DFT results

compound & symmetry & method & hole mass (harmonic mean over directions) [m_e] \\
\hline
MgCu2SiS2Se2 & Fmm2 & DFT-r2SCAN & 0.574 \\